Simulation summary

At the PBEsol level, Ba2Ir2Zn (Immm, #71) shows a longitudinal speed of sound in a polycrystal of 3.219 km/s, a transverse speed of sound in a polycrystal of 1.522 km/s and an elastic Debye temperature of 176.8 K.
At the r2SCAN level, In2Mg2Se6Zn (P1, #1) shows a longitudinal speed of sound in a polycrystal of 3.611 km/s, a transverse speed of sound in a polycrystal of 1.959 km/s and an elastic Debye temperature of 215.9 K.
At the PET-OMat-S (machine-learned potential) level, Y2CuGa (Fm-3m) shows a longitudinal speed of sound in a polycrystal of 4.296 km/s, a transverse speed of sound in a polycrystal of 2.337 km/s and an elastic Debye temperature of 276.3 K.
At the EAM (force field) level, AgPd6Pt (Fm-3m, #225) shows a longitudinal speed of sound in a polycrystal of 4.400 km/s, a transverse speed of sound in a polycrystal of 1.984 km/s and an elastic Debye temperature of 270.9 K.
According to PBEsol, Mg3Ni4Pd2Sb3 (Imm2, #44) has a longitudinal speed of sound in a polycrystal of 4.512 km/s, a transverse speed of sound in a polycrystal of 2.046 km/s and an elastic Debye temperature of 277.6 K.
According to PBEsol, BaMnSbSn (Cmcm, #63) has a longitudinal speed of sound in a polycrystal of 3.498 km/s, a transverse speed of sound in a polycrystal of 1.865 km/s and an elastic Debye temperature of 205.8 K.
At the PBEsol level, Ca2Ga3Si (Cm, #8) shows a longitudinal speed of sound in a polycrystal of 4.791 km/s, a transverse speed of sound in a polycrystal of 2.731 km/s and an elastic Debye temperature of 331.9 K.
At the PBEsol level, Cu3Rh (Pmm2, #25) shows a longitudinal speed of sound in a polycrystal of 5.109 km/s, a transverse speed of sound in a polycrystal of 2.284 km/s and an elastic Debye temperature of 334.6 K.
According to PET-OMAD-S (machine-learned potential), AlNY3 (Pm-3m, #221) has a longitudinal speed of sound in a polycrystal of 6.100 km/s, a transverse speed of sound in a polycrystal of 3.767 km/s and an elastic Debye temperature of 447.3 K.
According to HSE06, ordered CdAl1.5In0.5O4 (R-3m, #166) has a longitudinal speed of sound in a polycrystal of 6.859 km/s, a transverse speed of sound in a polycrystal of 3.527 km/s and an elastic Debye temperature of 525.5 K.
According to PET-OMat-S (machine-learned potential), Cu4PdZr (F-43m, #216) has a longitudinal speed of sound in a polycrystal of 4.801 km/s, a transverse speed of sound in a polycrystal of 2.409 km/s and an elastic Debye temperature of 335.6 K.
At the MACE-MPA-0 (machine-learned potential) level, CuPtZr6 (Pm-3, #200) shows a longitudinal speed of sound in a polycrystal of 4.517 km/s, a transverse speed of sound in a polycrystal of 2.008 km/s and an elastic Debye temperature of 247.8 K.
According to PBEsol, ordered Mg0.5Hg0.25Zn0.25Se0.25Te0.75 (Cm, #8) has a longitudinal speed of sound in a polycrystal of 3.421 km/s, a transverse speed of sound in a polycrystal of 1.669 km/s and an elastic Debye temperature of 178.5 K.
At the PBEsol level, ScNb2Pt6Ni3 (C2/m) shows a longitudinal speed of sound in a polycrystal of 4.999 km/s, a transverse speed of sound in a polycrystal of 2.597 km/s and an elastic Debye temperature of 355.8 K.
According to PET-OMAD-S (machine-learned potential), gallium antimonide-I (at 1 GPa) has a longitudinal speed of sound in a polycrystal of 3.924 km/s, a transverse speed of sound in a polycrystal of 2.144 km/s and an elastic Debye temperature of 234.6 K. As measured, GaSb (F-43m) at ambient pressure has a longitudinal speed of sound of 4.3 km/s, a transverse speed of sound of 2.52 km/s and a Debye temperature of 265 K (bulk value).
According to PBEsol, CrRbSe2 (I-4m2, #119) has a longitudinal speed of sound in a polycrystal of 3.341 km/s, a transverse speed of sound in a polycrystal of 1.795 km/s and an elastic Debye temperature of 198.9 K.